DFT results

NbVRh₄Sn₂ (space group Cmmm); WC (remark: not the ground state; doubtful: it includes the strain energy of another functional's geometry); energy relative to the composition-weighted average of VRh₂Sn and NbRh₂Sn in their I4/mmm forms 1.652 meV/atom